Calculated properties

When an inhibitor layer of pyridine (bound by pyridine → pyridine*) on a-SiO₂ with a surface OH coverage of 4.1 per nm² (1.45 nm² cell) is calculated with r2SCAN+rVV10 (remark: this method missed its lab check on layers' densities and losses; one more molecule would fit; one patch of a glass that a learned potential made; the slab has a lower form; this layer may not form), the saturation coverage (until sites run out or further molecules gain over 0.5 eV less than the first) is 2.1 molecules per nm². When an inhibitor layer of 1-hexene (bound by BuCHCH2 → C6H11* + ½ H2) on bare W(110) (1.48 nm² cell) is calculated with r2SCAN+rVV10 (remark: this method missed its lab check on layers' densities and losses), the saturation coverage (until sites run out or further molecules gain over 1.9 eV less than the first) is 3.4 molecules per nm². We ran r2SCAN+rVV10 on an inhibitor layer of butylsilane (bound by SiH3(nBu) → SiC4H11* + ½ H2) on Cu(111) (clean surface) (1.48 nm² cell) (remark: this method missed its lab check on layers' densities and losses; a denser layer of further products may form) and found that its saturation coverage (until sites run out or further molecules gain over 0.8 eV less than the first) is 6.1 molecules per nm². We ran rev-vdW-DF2//r2SCAN+rVV10 on an inhibitor layer of butyltrihydroxysilane (bound by Si(nBu)(OH)3 + NH2* → SiC4H11O3* + NH3) on a-Si₃N₄ with 4.3 NH₂/nm² and 4.3 NH/nm² (1.16 nm² cell) (remark: r2SCAN+rVV10 missed its lab check on layers' densities and losses; one patch of a glass that a learned potential made; the slab has a lower form) and found that its saturation coverage (until sites run out or further molecules gain over 0.5 eV less than the first) is 3.4 molecules per nm². We ran optB88-vdW//r2SCAN+rVV10 on an inhibitor layer of ethanol (bound by EtOH → C2H5O* + ½ H2) on bare Ru(0001) (1.57 nm² cell) (remark: r2SCAN+rVV10 missed its lab check on layers' densities and losses) and found that its saturation coverage (until sites run out or further molecules gain over 0.7 eV less than the first) is 5.7 molecules per nm². When an inhibitor layer of (diethylamino)trimethylsilane (bound by SiMe3(NEt2) → SiC7H18N* + ½ H2) on pristine TiN(100) (1.78 nm² cell) is calculated with rev-vdW-DF2//r2SCAN+rVV10 (remark: r2SCAN+rVV10 missed its lab check on layers' densities and losses; this layer may not form), the saturation coverage (until sites run out or further molecules gain over 0.5 eV less than the first) is 1.7 molecules per nm². We ran optB88-vdW//r2SCAN+rVV10 on an inhibitor layer of ethanethiol (bound by EtSH + OH* → C2H5S* + H2O) on a-HfO₂ with a surface OH coverage of 6.7 per nm² (1.19 nm² cell) (remark: r2SCAN+rVV10 missed its lab check on layers' densities and losses; one patch of a glass that a learned potential made) and found that its saturation coverage (until sites run out or further molecules gain over 0.5 eV less than the first) is 4.2 molecules per nm². When an inhibitor layer of 1,3-diisopropylimidazol-2-ylidene (bound by IiPr → C9H15N2* + ½ H2) on Mo(110) (clean surface) (1.54 nm² cell) is calculated with rev-vdW-DF2//r2SCAN+rVV10 (remark: r2SCAN+rVV10 missed its lab check on layers' densities and losses), the saturation coverage (until sites run out or further molecules gain over 2.0 eV less than the first) is 2.0 molecules per nm². We ran HSE06-D3(BJ)//r2SCAN+rVV10 on an inhibitor layer of methoxytrimethylsilane (bound by SiMe3(OMe) + H* → SiC3H9* + CH4O) on a-Al₂O₃ with a surface OH coverage of 7.2 per nm² (1.11 nm² cell) (remark: r2SCAN+rVV10 missed its lab check on layers' densities and losses; one patch of a glass that a learned potential made; sensitive to the site; the slab has a lower form; this layer may not form) and found that its saturation coverage (until sites run out or further molecules gain over 0.5 eV less than the first) is 2.7 molecules per nm².